{"compound": "a-TiO₂ (4.1 OH/nm²)", "system": "reaction [C4H10O3P]H* + HfCl4 → [C4H10O3P]HfCl3* + HCl at a full inhibitor layer of butylphosphonic acid (bound by BuPO3H2 + OH* → PC4H10O3* + H2O; 3.4 per nm²), less one molecule per cell,, cell footprint 1.46 nm², gas pressure set to 10 Pa", "method": "transition-state theory on optB88-vdW//r2SCAN+rVV10", "remark": "not checked against measurements; an unconfirmed saddle; one patch of a glass that a learned potential made; the reference layer relaxed to a lower form; the separated products may be too high; with estimated vibrations", "log10 of the site-normalized net reaction rate in s⁻¹ at 150 °C, with competing channels neglected": 4.1, "log10 of the site-normalized net reaction rate in s⁻¹ at 250 °C, with competing channels neglected": 4.1, "log10 of the site-normalized net reaction rate in s⁻¹ at 350 °C, with competing channels neglected": 4.1}
{"compound": "dehydrated amorphous SiO₂ with 1.4 free OH groups per nm² and strained, exposed Si atoms", "system": "reaction [C6H5N]H* + MoCl5 → [C6H5N]MoCl4* + HCl at a full inhibitor layer of aniline (bound by aniline → C6H6N* + H*; 1.4 per nm²), less one molecule per cell,, cell footprint 1.45 nm², gas pressure set to 10 Pa", "method": "transition-state theory on r2SCAN+rVV10", "remark": "not checked against measurements; one patch of a glass that a learned potential made; the slab has a lower form; with estimated vibrations", "log10 of the site-normalized net reaction rate in s⁻¹ at 250 °C, with competing channels neglected": -10.2, "log10 of the site-normalized net reaction rate in s⁻¹ at 400 °C, with competing channels neglected": -8.0, "log10 of the site-normalized net reaction rate in s⁻¹ at 550 °C, with competing channels neglected": -6.6}
{"compound": "clean Ru(0001) surface", "system": "reaction Ta(NMe2)5 → C10H29N5Ta* + H* (by C-H scission; Ta(NMe2)5 = pentakis(dimethylamido)tantalum) at a full inhibitor layer of (dimethylamino)trimethylsilane (bound by SiMe3(NMe2) → SiC5H14N* + ½ H2; 1.9 per nm²), cell footprint 1.57 nm², gas pressure set to 10 Pa", "method": "transition-state theory on optB88-vdW//r2SCAN+rVV10", "remark": "not checked against measurements; an unconfirmed saddle; assumes that the H is carried off; the inhibitors move aside, over an unknown barrier; with estimated vibrations", "log10 of the site-normalized net reaction rate in s⁻¹ at 150 °C, with competing channels neglected": -4.9, "log10 of the site-normalized net reaction rate in s⁻¹ at 250 °C, with competing channels neglected": -5.2, "log10 of the site-normalized net reaction rate in s⁻¹ at 350 °C, with competing channels neglected": -5.4}
{"compound": "bare Ir(111)", "system": "reaction H2 → H* + H*, 1.02 nm² cell, gas at 10 Pa", "method": "transition-state theory on optB88-vdW//r2SCAN+rVV10", "remark": "r2SCAN+rVV10 missed its lab check on barriers; assumes that the H is carried off; no saddle was found", "log10 of the site-normalized net reaction rate in s⁻¹ at 150 °C, with competing channels neglected": 5.3, "log10 of the site-normalized net reaction rate in s⁻¹ at 250 °C, with competing channels neglected": 5.2, "log10 of the site-normalized net reaction rate in s⁻¹ at 350 °C, with competing channels neglected": 5.2, "log10 of the site-normalized net reaction rate in s⁻¹ at 450 °C, with competing channels neglected": 5.1}
{"compound": "clean TiN(100)", "system": "reaction [C5H7O2]* + Mo(NtBu)2(NMe2)2 → NMe2* + [C5H7O2]Mo(NtBu)2(NMe2)* (Mo(NtBu)2(NMe2)2 = bis(tert-butylimido)bis(dimethylamido)molybdenum) at a full inhibitor layer of acetylacetone (enol) (bound by Hacac → C5H7O2* + ½ H2; 3.4 per nm²), less one molecule per cell,, cell footprint 1.78 nm², gas pressure set to 10 Pa", "method": "transition-state theory on optB88-vdW//r2SCAN+rVV10", "remark": "not checked against measurements; an unconfirmed saddle; other bonds change too; with estimated vibrations", "log10 of the site-normalized net reaction rate in s⁻¹ at 150 °C, with competing channels neglected": -30.6, "log10 of the site-normalized net reaction rate in s⁻¹ at 250 °C, with competing channels neglected": -26.1, "log10 of the site-normalized net reaction rate in s⁻¹ at 350 °C, with competing channels neglected": -23.1}
{"compound": "amorphous WO₃ surface bearing 4.1 OH groups per square nanometer, a model of the native oxide on W metal", "system": "reaction HfCpCl3 → Hf(C5H5)Cl2* + Cl* (HfCpCl3 = trichloro(cyclopentadienyl)hafnium), cell footprint 1.46 nm², gas pressure set to 10 Pa", "method": "transition-state theory on r2SCAN+rVV10", "remark": "this method missed its lab check on sticking probabilities; one patch of a glass that a learned potential made; the product can fall back, so it assumes a further step that takes 1 s; with estimated vibrations", "log10 of the site-normalized net reaction rate in s⁻¹ at 150 °C, with competing channels neglected": -15.0, "log10 of the site-normalized net reaction rate in s⁻¹ at 250 °C, with competing channels neglected": -15.1, "log10 of the site-normalized net reaction rate in s⁻¹ at 350 °C, with competing channels neglected": -15.2, "log10 of the site-normalized net reaction rate in s⁻¹ at 450 °C, with competing channels neglected": -15.3}
{"compound": "NH₂/NH-terminated amorphous Si₃N₄ (4.3 NH₂/nm², 4.3 NH/nm²)", "system": "reaction N-H* + Ti(NMe2)4 → N-Ti(NMe2)3* + HNMe2 (Ti(NMe2)4 = tetrakis(dimethylamido)titanium), cell footprint 1.16 nm², gas pressure set to 10 Pa", "method": "transition-state theory on optB88-vdW//r2SCAN+rVV10", "remark": "r2SCAN+rVV10 missed its lab check on sticking probabilities; its edge-sharing tetrahedra may be unusually reactive; one patch of a glass that a learned potential made; the slab has a lower form", "log10 of the site-normalized net reaction rate in s⁻¹ at 150 °C, with competing channels neglected": 3.1, "log10 of the site-normalized net reaction rate in s⁻¹ at 250 °C, with competing channels neglected": 1.8, "log10 of the site-normalized net reaction rate in s⁻¹ at 350 °C, with competing channels neglected": 0.9, "log10 of the site-normalized net reaction rate in s⁻¹ at 450 °C, with competing channels neglected": 0.2}
{"compound": "bare Cu(111)", "system": "reaction [C4H10N]* + HfCp(NMe2)3 → NMe2* + [C4H10N]Hf(C5H5)(NMe2)2 (HfCp(NMe2)3 = (cyclopentadienyl)tris(dimethylamido)hafnium) at a full inhibitor layer of butylamine (bound by BuNH2 → C4H10N* + ½ H2; 6.1 per nm²), less one molecule per cell,, 1.48 nm² cell, gas at 10 Pa", "method": "transition-state theory on r2SCAN+rVV10", "remark": "not checked against measurements; a higher saddle may lie on the way; an inhibitor lifts off the surface, over an unknown barrier; from a constrained structure, not a true saddle; includes a rearrangement of the surface; the top may be a constrained point on the way into the layer; with estimated vibrations", "log10 of the site-normalized net reaction rate in s⁻¹ at 150 °C, with competing channels neglected": -26.5, "log10 of the site-normalized net reaction rate in s⁻¹ at 250 °C, with competing channels neglected": -21.9, "log10 of the site-normalized net reaction rate in s⁻¹ at 350 °C, with competing channels neglected": -18.8}
{"compound": "silicon (100) surface, 2×1 dimer reconstruction, with one hydrogen atom on each dimer atom", "system": "reaction PH2(tBu) → PH(tBu)* + H* (opening one of the surface's Si-Si bonds; PH2(tBu) = (tert-butyl)phosphine), cell footprint 1.18 nm², gas pressure set to 10 Pa", "method": "transition-state theory on r2SCAN+rVV10", "remark": "this method missed its lab check on sticking probabilities; the product can fall back, so it assumes a further step that takes 1 s", "log10 of the site-normalized net reaction rate in s⁻¹ at 150 °C, with competing channels neglected": -10.2, "log10 of the site-normalized net reaction rate in s⁻¹ at 250 °C, with competing channels neglected": -8.9, "log10 of the site-normalized net reaction rate in s⁻¹ at 350 °C, with competing channels neglected": -9.4, "log10 of the site-normalized net reaction rate in s⁻¹ at 450 °C, with competing channels neglected": -9.9}
{"compound": "a-Al₂O₃ (7.2 OH/nm²)", "system": "reaction O-[C3H9Si]* + MoO2Cl2 → O-MoOCl2(O[C3H9Si])* at a full inhibitor layer of (dimethylamino)trimethylsilane (bound by SiMe3(NMe2) + H* → SiC3H9* + C2H7N; 2.7 per nm²), less one molecule per cell,, cell footprint 1.11 nm², gas pressure set to 10 Pa", "method": "transition-state theory on ωB97M-V//r2SCAN+rVV10", "remark": "not checked against measurements; from a constrained structure, not a true saddle; one patch of a glass that a learned potential made; the product can fall back, so it assumes a further step that takes 1 s; the slab has a lower form; with estimated vibrations", "log10 of the site-normalized net reaction rate in s⁻¹ at 250 °C, with competing channels neglected": -3.4, "log10 of the site-normalized net reaction rate in s⁻¹ at 400 °C, with competing channels neglected": -3.4, "log10 of the site-normalized net reaction rate in s⁻¹ at 550 °C, with competing channels neglected": -5.2}
{"compound": "amorphous HfO2 with 6.7 OH per nm²", "system": "reaction O-[C5H13O2Si]* + HfCp(NMe2)3 → O-Hf(C5H5)(NMe2)2* + [C5H13O2Si]NMe2* (HfCp(NMe2)3 = (cyclopentadienyl)tris(dimethylamido)hafnium) at a full inhibitor layer of trimethoxy(propyl)silane (bound by Si(nPr)(OMe)3 + H* → SiC5H13O2* + CH4O; 2.5 per nm²), less one molecule per cell,, 1.19 nm² cell, gas at 10 Pa", "method": "transition-state theory on r2SCAN+rVV10", "remark": "not checked against measurements; a by-product's leaving isn't counted; a higher saddle may lie on the way; an unconfirmed saddle; one patch of a glass that a learned potential made; other bonds change too; the product can fall back, so it assumes a further step that takes 1 s; with estimated vibrations", "log10 of the site-normalized net reaction rate in s⁻¹ at 150 °C, with competing channels neglected": -18.6, "log10 of the site-normalized net reaction rate in s⁻¹ at 250 °C, with competing channels neglected": -18.3, "log10 of the site-normalized net reaction rate in s⁻¹ at 350 °C, with competing channels neglected": -18.3}
{"compound": "clean Mo(110) surface", "system": "reaction MoOCl4 → MoOCl3* + Cl* at a full inhibitor layer of trimethoxy(propyl)silane (bound by Si(nPr)(OMe)3 → SiC5H13O2* + CH2O* + ½ H2; 2.0 per nm²), cell footprint 1.54 nm², gas pressure set to 10 Pa", "method": "transition-state theory on optB88-vdW//r2SCAN+rVV10", "remark": "not checked against measurements; an unconfirmed saddle; the inhibitors move aside, over an unknown barrier; the product can fall back, so it assumes a further step that takes 1 s; with estimated vibrations", "log10 of the site-normalized net reaction rate in s⁻¹ at 250 °C, with competing channels neglected": -0.5, "log10 of the site-normalized net reaction rate in s⁻¹ at 400 °C, with competing channels neglected": -0.4, "log10 of the site-normalized net reaction rate in s⁻¹ at 550 °C, with competing channels neglected": -0.3}